Computed values

According to BKS (force field), SiO<sub>2</sub> [I4<sub>1</sub>/amd, No. 141] (started as anatase) has a relative energy E<sub>rel</sub> (reference: I41/amd structure) of -320.9 meV atom⁻¹. At the PBEsol level, Y<sub>5</sub>HfN<sub>6</sub> [C2/m, No. 12] (at 10 GPa) shows a DOS near E<sub>F</sub> (about ±0.4 eV) of 0.117 states/eV per atom.